Calculated properties

Task: estimate the HSE06 on r²SCAN geometries result for an O atom (bonded to 2 Ga and 1 Zn; 3.84 Å from the defect) at interstitial H (charge +1; as a hydroxyl; nearest metals Zn at 2.3 Å, Zn at 2.4 Å, Zn at 2.8 Å, Zn at 2.9 Å and In at 2.9 Å) in In-Ga-Zn oxide (amorphous, 1:3:6 metal atomic ratio) (remark: such values missed their lab check; a learned potential made the glass).
Answer: ¹⁷O C_Q 5.24 MHz

Q: What does rev-vdW-DF2 give for CH2CHCHCH2-precovered Ru(0001) (2.0 CH2CHCHCH2 per nm²) with adsorbed H2O (1.02 nm² cell)?
A: The net Bader charge of the adsorbate is -0.02 e, the work function shift upon adsorption is -0.10 eV and the top harmonic vibrational frequency of the adsorbed species is 3504 cm-1.

Q: What does RPBE on r²SCAN geometries give for P on Ru's site in amorphous Ru50Ti50 (mean over sites) (remark: not checked against measurements; a learned potential made the glass)?
A: The site-substitution energy against elemental bulk P and Ru is -1.22 eV.

Task: estimate the DLPNO-CCSD(T)/CBS//B3LYP-D4 plus ωB97M-V/SMD solvation with no outer waters result for the 2-electron reduction of aqueous [TeO2F(OH)3]²⁻, with uptake of 2 H⁺, to [TeO2F(OH)]²⁻ and 2 H2O (remark: the same calculation in ωB97M-V/SMD missed its lab check; the method's mean absolute error on like measurements is 0.29 V).
Answer: standard reduction potential vs. SHE 1.00 V

Q: What does r2SCAN give for Rh (Fm-3m, #225) (in shear on (001) along [110], other stresses relaxed)?
A: The separation of the neighboring rhodium atoms pulled apart most when sheared to 0% strain is 2.687 Å, the separation of the neighboring rhodium atoms pulled apart most when sheared to 1.4% strain is 2.701 Å, the separation of the neighboring rhodium atoms pulled apart most when sheared to 3.5% strain is 2.723 Å, the separation of the neighboring rhodium atoms pulled apart most when sheared to 7% strain is 2.764 Å and the separation of the neighboring rhodium atoms pulled apart most when sheared to 10.5% strain is 2.810 Å.

Task: estimate the HSE06 on r²SCAN geometries result for an O atom (bonded to 2 In and 1 Ga; to 2 In and 2 Ga without the defect; 2.98 Å from the defect) at an O vacancy holding one H (charge +1; as H on metal; the missing O was bonded to 1 In, 1 Ga and 2 Zn; nearest metals Ga at 1.9 Å, Zn at 2.3 Å, In at 2.5 Å, Zn at 2.6 Å and Ga at 3.2 Å) in In-Ga-Zn oxide (amorphous, 3:2:1 metal atomic ratio) (remark: such values missed their lab check; a learned potential made the glass; includes a lasting rearrangement of the glass).
Answer: ¹⁷O C_Q 5.38 MHz

Q: What does ωB97M-V//ωB97X-D3(BJ) give for the gas-phase ligand exchange NbHF4 + SiH4 → NbH2F3 + SiH3F?
A: The Eckart tunneling correction factor for the highest transition state at 100 °C is 1.1, the Eckart tunneling correction factor for the highest transition state at 200 °C is 1, the Eckart tunneling correction factor for the highest transition state at 300 °C is 1 and the Eckart tunneling correction factor for the highest transition state at 400 °C is 1.

Task: estimate the DD-PBE0 on HSE06 geometries result for Mg on Si's site next to interstitial O in beta-Si3N4 (P63/m) (charge -1, spin 1/2, about Cs symmetry, nucleus: N with 2 Si at 1.64 to 1.66 Å and 1 Mg at 1.92 Å, 2.75 Å from the atom with the most spin, mean of 2 alike).
Answer: isotropic part of the nitrogen-14 hyperfine tensor 0.58 MHz, ¹⁴N dipolar HFCC A_dip (A∥ = A_iso + 2A_dip) 1.08 MHz, ¹⁴N nuclear quadrupole coupling constant 1.55 MHz and atomic spin population (Voronoi partitioning) 0.016 electrons

Task: estimate the r2SCAN result for a S_O center in rutile SnO2 (P4_2/mnm, #136) (net spin 1 μB at charge +5 and 0 μB at charge +4) (remark: one charge is never the lowest (negative U); the same atoms are lower as another defect; it has rearranged away from the named sites; an unsure charge correction; one charge would lose its carrier to a band; such barriers missed their lab check, and real ones can be far lower).
Answer: ΔEb for hole capture, q = +4 (classical, from potential energy curves along the configuration coordinate) 0.46 eV

Task: estimate the optB88-vdW//rev-vdW-DF2 result for the reaction Ni(Me-amd)* + H* → Ni* + HMe-amd* on Ni/Si-terminated NiSi(010) (axes b < a < c) (HMe-amd: N,N'-dimethylacetamidine, Me-amd: N,N'-dimethylacetamidinate) (remark: this method puts whole depositions too far uphill).
Answer: ΔE_rxn (species adsorbed separately) 0.25 eV

Q: What does rev-vdW-DF2 give for the Pt_Ti defect 0.4 Å beneath the Si/Ti-terminated (210) surface of TiSi (axes b < c < a) (remark: this method missed its lab check on pure metals)?
A: The reaction energy ΔE for host + Pt(s) → Pt-substituted host + Ti(s) is -0.01 eV and the impurity segregation energy, E(this site) − E(same site type 5.1 Å deep) is -1.75 eV.

Q: What does r2SCAN give for an O atom (bonded to 1 In, 1 Ga and 1 Zn; 2.50 Å from the defect) at an O vacancy with one H 3.5 Å away (charge -1; as H on metal; the missing O was bonded to 1 In, 1 Ga and 1 Zn; the metals nearest to the vacant site are Zn at 1.7 Å, In at 1.9 Å, In at 2.4 Å, Zn at 3.3 Å and In at 3.4 Å) in In-Ga-Zn oxide (amorphous, 2:1:2 metal atomic ratio) (remark: such values missed their lab check; a learned potential made the glass; it may ionize in a larger cell; metals trap two of the electrons, and in HSE06 such forms are almost never as stable as charge +1)?
A: The ¹⁷O C_Q is 4.41 MHz and the EFG tensor asymmetry is 0.45.

Task: estimate the r2SCAN result for a near-interface Ge dangling-bond defect in GeO2/Ge(001) (three Ge neighbors) after substitution of N for the undercoordinated atom (1.4 Å into the Ge from interface 2) (remark: one site in one model; not checked against measurements).
Answer: passivation reaction energy (negative if exothermic) exchanging atoms with N2 molecules and Ge (Fermi level at mid-gap of Ge) 1.61 eV

Q: What does LAK on r²SCAN geometries give for a Ga atom (bonded to 5 O; 3.65 Å from the defect) at an O vacancy holding one H (charge +1; as H on metal; the missing O was bonded to 3 Ga; nearest metals Ga at 1.6 Å, Ga at 1.9 Å, Ga at 2.3 Å, Ga at 3.2 Å and Ga at 3.6 Å) in Ga-Zn-O in the amorphous phase (Ga:Zn at. ratio 5:1) (remark: such values missed their lab check; a learned potential made the glass; includes a lasting rearrangement of the glass)?
A: The nuclear quadrupole coupling constant C_Q of ⁷¹Ga is -22.6 MHz.

Task: estimate the HSE06 ΔSCF on r²SCAN+rVV10 geometries result for a surface C atom (bonded to H and 2 Si, and to O of the adsorbate; 0.3 Å above the adsorbate-free surface's top heavy atom) beside adsorbed atomic O on 4H-SiC(000-1), with one H on each top C atom (coverage 1.02 per nm²) (remark: at best metastable, as a reacted form is lower; a bond of the surface opens).
Answer: C 1s BE (vs. E_vac of the adsorbate-free surface, one-point calibration to experiment) 287.93 eV and carbon 1s core-electron binding energy shift (ΔCEBE) from the same level in the substrate 1.97 eV

Q: What does HISS + transition-state theory with a kT/h prefactor give for an N dangling bond (backed by three Ga) near the interface of Al2SiO5 on GaN(0001) (1.0 Å into the GaN from interface 2, the N face, (000-1), of GaN against Al2SiO5, total charge 0, reaction: N-H + H′2 → N-H′ + HH′) (remark: one path at one site in one model; not checked against measurements)?
A: The log10(k_forward [s⁻¹]), ZPE included, at 125 °C is -16.6, the log10(k_forward [s⁻¹]), ZPE included, at 400 °C is -4.3, the log10 kr (s⁻¹, ZPE-corrected, T = 125 °C) is -16.6 and the log10 kr (s⁻¹, ZPE-corrected, T = 400 °C) is -4.3.

Task: estimate the rev-vdW-DF2 with spin-orbit coupling result for a 4-layer stack of WSi2N4 in AbBcBbA BcCaCcB CaAbAaC BcCaCcB stacking (sites lettered from the bottom, anions in capitals) (remark: not checked against measurements).
Answer: atom-averaged electrostatic potential of layer 2 minus that of layer 1 (counting from the bottom) 140.5 mV, atom-averaged electrostatic potential of layer 3 minus that of layer 2 (counting from the bottom) 136.4 mV and atom-averaged electrostatic potential of layer 4 minus that of layer 3 (counting from the bottom) -137.2 mV

Q: What does r²SCAN ΔSCF on HSE06 geometries give for a Si atom (bonded to 4 Si at 2.34 to 2.58 Å; 2.1 Å from the defect's centre; 6.3 Å into the Si from the interface) at a Si vacancy (charge -1; spin moment 1 μB; 7.7 Å into the Si from the interface) in a stack of SiO2 on Si(001) under 1.5% biaxial compression (remark: atoms' shifts narrowly missed their lab check; one small model of the interface; the mean of any spin-split line; the frozen core made Si's shifts 12% too large in test molecules; not converged with the cell's size)?
A: The change in the same atom's Si 2p binding energy on introducing the defect is -0.70 eV.

Task: estimate the r²SCAN on r²SCAN+rVV10 geometries result for reacted TiI4 (split into ClI3Ti (with Cl from the slab, with no bond to the surface) and I (on Si)) on Cl-terminated Si(100)-(2×1) (one Cl per dimer atom) (coverage 0.85 per nm²) (remark: other products may be lower).
Answer: vacuum-level shift upon adsorption (vs. the adsorbate-free surface) -0.15 eV

Task: estimate the HSE06 ΔSCF on r²SCAN geometries result for the Al_Ga–Be_Ga complex in GaN (charge -1, atom: Al with 4 N at 1.88 to 1.93 Å, part of the defect) (remark: such values missed their lab check, which had only other elements).
Answer: Al 2p XPS chemical shift vs. Al on the Ga site (q = 0) -0.47 eV

Q: What does r2SCAN give for the recoil ejection of Al from the surface of initially bare NiAl(110), then modified (added Cl: 4.3 per nm²) (kick along the outward normal to the Al atom, which has 6 Al-Ni, 4 Al-Al and 1 Al-Cl bonds to the surface and lies 1.92 Å below the highest atom, 0.92 nm² cell at 0 K)?
A: The average Bader charge on the bonded Ni neighbours prior to recoil is -1.64 e.

Task: estimate the r²SCAN ΔSCF on r²SCAN+rVV10 geometries result for a C atom (bonded to N and 3 C; one of 2 alike) of intact adsorbed W(NtBu)2(NMe2)2 on clean (111) surface of iridium (coverage 0.63 per nm²) (remark: not checked against measurements; a charge-transfer final state, so the main line may lie higher).
Answer: core-level C 1s binding-energy shift (relative to C bonded to N and 3 C in gaseous W(NtBu)2(NMe2)2, after adding the adsorbate-free surface's work function) 0.67 eV and final-state (screening) part of the C 1s shift (relative to C bonded to N and 3 C in gaseous W(NtBu)2(NMe2)2, after adding the adsorbate-free surface's work function) -1.32 eV

Q: What does optB86b-vdW on r²SCAN geometries give for Os diffusion by exchange with a vacancy in TaN (P-6m2, #187) (on Ta's site, paired with a vacancy of Ta) (remark: not checked against measurements; activation energies built on it missed their lab check)?
A: The Em in the (001) plane is 4.26 eV, the upper limit on the migration energy for diffusion in all three dimensions is 4.97 eV and the highest transition-state energy among the impurity hops, referenced to the ground-state impurity–vacancy complex is 3.70 eV.

Q: What does LAK on r²SCAN geometries give for an O atom (bonded to 1 In, 2 Ga and 1 Zn; 3.43 Å from the defect) at interstitial H (charge +1; as a hydroxyl; nearest metals Zn at 2.5 Å, Ga at 2.6 Å, In at 2.6 Å, In at 2.7 Å and In at 2.7 Å) in In-Ga-Zn oxide (amorphous, 2:3:1 metal atomic ratio) (remark: such values missed their lab check; a learned potential made the glass)?
A: The ¹⁷O C_Q is 2.58 MHz.

Q: What does r²SCAN ΔSCF give for the v_O–v_O complex in rhombohedral LaAlO3 (R-3c, #167) (charge +2, atom: O with 2 Al at 1.83 to 1.93 Å and 4 La at 2.60 to 2.84 Å, 2.6 Å from the defect) (remark: such values missed their lab check)?
A: The O 1s core-level shift relative to the perfect crystal is 0.41 eV, the initial-state term of ΔEB(O 1s) (defective minus perfect crystal) is 0.53 eV and the final-state term of the O 1s CLS (referenced to the defect-free bulk) is -0.12 eV.

Q: What does r²SCAN on HSE06 geometries give for a Ti_Hf center in hafnon (HfSiO4) (charge +1, spin 1/2, about C1 symmetry, nucleus: Si with 4 O at 1.61 to 1.67 Å, 1.67 Å from the atom with the most spin) (remark: the isotropic part lacks core polarization)?
A: The ²⁹Si isotropic hf coupling (Axx + Ayy + Azz)/3 is 23.3 MHz and the silicon-29 dipolar hyperfine coupling constant (A∥ − A_iso)/2 is -0.59 MHz.

Task: estimate the r²SCAN+rVV10 result for a C atom (bonded to 3 H and N; one of 2 alike) of intact adsorbed SiH3(NMe2) on clean (110) surface of molybdenum (coverage 0.89 per nm²) (remark: at best metastable, as a reacted form is lower).
Answer: shortest C–H bond length 1.09 Å, largest bond length d(C–H) 1.10 Å, bonded C–N distance 1.47 Å and perpendicular height above the outermost heavy atom of the adsorbate-free substrate 3.1 Å

Q: What does HISS give for C on Si's site near the interface of nitrided SiO2 on the polar faces of 4H-SiC (0.7 Å into the 4H-SiC from interface 1, the Si face, (0001), of 4H-SiC against nitrided SiO2) (remark: one site in one model; the same calculation in HSE06 missed its lab check)?
A: The position of the +1/0 charge transition level relative to the valence-band maximum of 4H-SiC is 0.80 eV and the position of the 0/-2 charge transition level relative to the valence-band maximum of 4H-SiC is 3.57 eV.

Q: What does transition-state theory on HSE06-D3(BJ)//r²SCAN+rVV10 give for the etch step (*O)3Si(CH3) + HF(g) + H2O(g) → (*O)3SiF + CH4(g) + H2O(g) (HF replacing CH3, with H2O as the proton's relay) on hydroxylated (101) face of α-cristobalite (SiO2) bearing 4.9 Q³ silanols per nm² (1.63 nm² cell) (remark: r2SCAN+rVV10 missed its lab check on barriers; a higher saddle may lie on the way; a lower path may exist; other bonds change too)?
A: The log10 of the elementary-step rate constant in s⁻¹ from the adsorbed state at T = 25 °C is -25.7, the log10 of the elementary-step rate constant in s⁻¹ from the adsorbed state at T = 250 °C is -9.7 and the log10 of the elementary-step rate constant in s⁻¹ from the adsorbed state at T = 600 °C is -1.2.

Q: What does PW6B95-D3(BJ)//ωB97X-D3(BJ) give for the gas-phase ligand exchange Hf(N(CH3)2)3Cp + AlCl3 → Hf(N(CH3)2)3Cl + AlCpCl2 (remark: not checked against measurements)?
A: The enthalpy of reaction at 298 K is 11.6 kJ/mol.

Task: estimate the transition-state theory with Eckart tunneling on r²SCAN-D4//ωB97X-D3(BJ) result for the gas-phase ligand exchange SiH(N(CH3)2)3 + Al(CH3)3 → SiH(CH3)(N(CH3)2)2 + Al(N(CH3)2)(CH3)2 (remark: not checked against measurements; a lower saddle may exist).
Answer: decadic logarithm of the reaction rate constant in cm³ per molecule per second at 100 °C in the high-pressure limit -21.1, decadic logarithm of the reaction rate constant in cm³ per molecule per second at 200 °C in the high-pressure limit -20.1, decadic logarithm of the reaction rate constant in cm³ per molecule per second at 300 °C in the high-pressure limit -19.4 and decadic logarithm of the reaction rate constant in cm³ per molecule per second at 400 °C in the high-pressure limit -18.9

Q: What does HSE06 on r²SCAN geometries give for an O atom (bonded to 1 In and 2 Ga; 2.61 Å from the defect) at an O vacancy with one H 2.6 Å away (charge -1; as H on metal; the missing O was bonded to 1 In and 2 Ga; the metals nearest to the vacant site are Ga at 1.4 Å, In at 1.9 Å, Ga at 2.1 Å, Zn at 3.1 Å and Ga at 3.4 Å) in In-Ga-Zn oxide (amorphous, 1:4:1 metal atomic ratio) (remark: such values missed their lab check; a learned potential made the glass; metals trap two of the electrons, and in HSE06 such forms are almost never as stable as charge +1)?
A: The ¹⁷O C_Q is 6.44 MHz.